Computed values

- SrLaNb$_{2}$O$_{6}$ [Fm$\bar{3}$m]: r²SCAN formation energy from the elements -3.04 eV atom⁻¹
- Ti$_{2}$CuBe$_{16}$ [R3m]: r²SCAN formation energy from the elements -0.21 eV atom⁻¹
- Ba2CaLaSb3 [Cc]: r2SCAN+rVV10 formation energy from the elements -1.35 eV atom⁻¹
- TlSmSe2 [R-3m]: r2SCAN+rVV10 formation energy from the elements -1.59 eV atom⁻¹